| crystal | space group | case | method | remark | total energy with respect to the P4/mmm-ordered phase [meV/atom] |
|---|---|---|---|---|---|
| Cd1 Pb3 Se4 | P4/mmm | P4mm configuration | HSE06 | doubtful: it includes the strain energy of another functional's geometry | -0.002 |
| Pb3CdS4 | P4/mmm | P4mm order | HSE06 | doubtful: it includes the strain energy of another functional's geometry | 0.003 |
| As1 Sb1 Sc2 | R-3m | - | SevenNet-l3i5 (machine-learned potential) | - | -51.19 |
| Ca1 Se2 Y1 | R-3m | - | RPA@r²SCAN | - | 1.650 |
| Ir4 Mg3 Nb1 | Cmmm | - | PET-OMat-S (machine-learned potential) | - | 6.224 |
| Hf3 Ni1 Ru2 | I4/mmm | I4/mmm configuration, 67% heteroatomic pairs | AM05 | doubtful: it includes the strain energy of another functional's geometry | 14.44 |
| Ni3 Ru1 Y4 | I4/mmm | I4/mmm configuration, 42% heteroatomic pairs | OFR2 | doubtful: it includes the strain energy of another functional's geometry | 10.90 |
| Se3 Sr4 Te1 | I4/mmm | - | HSE06 | - | 2.462 |
| As2 Ga1 In1 | Fd-3m | - | OFR2 | doubtful: it includes the strain energy of another functional's geometry | -30.34 |
| Al1 Ni9 Sn2 | I4/mmm | I4/mmm configuration, 56% heteroatomic pairs | GAM | doubtful: it includes the strain energy of another functional's geometry | 3.852 |
| Co3 Fe1 Ti4 | I4/mmm | I4/mmm configuration, 42% heteroatomic pairs | r²SCAN | doubtful: it includes the strain energy of another functional's geometry | -3.879 |
| Fe6 Pd1 Pt1 | Cm | - | optPBE-vdW | doubtful: it includes the strain energy of another functional's geometry | 0.745 |
| Ca3 Pb1 Se4 | Imma | - | revTPSS | doubtful: it includes the strain energy of another functional's geometry | 0.159 |
| In1 N2 Zr1 | Fd-3m | - | LDA | doubtful: it includes the strain energy of another functional's geometry | 50.19 |
| F2 Mo1 O1 Tl1 | Imma | C2/m configuration | LDA (VWN) | doubtful: it includes the strain energy of another functional's geometry | -59.31 |
| Al1 Co3 Ga2 | I4/mmm | I4/mmm configuration, 56% heteroatomic pairs | WC | doubtful: it includes the strain energy of another functional's geometry | 0.332 |
| Ru1 Ti3 Zn2 | I4/mmm | I4/mmm configuration, 67% heteroatomic pairs | PBEsol | - | 47.73 |
| Ga1 Mg1 Pd4 Zn2 | Amm2 | - | BEEF-vdW | doubtful: it includes the strain energy of another functional's geometry | 2.382 |
| Cd1 Hg1 Se2 | R-3m | - | r²SCAN+SOC | doubtful: it includes the strain energy of another functional's geometry | 19.68 |
| Ac1 Cl4 K1 | R-3m | - | r²SCAN | - | 23.25 |
| In3 Rh2 Ru1 | I4/mmm | I4/mmm configuration, 67% heteroatomic pairs | PBEsol | - | -6.620 |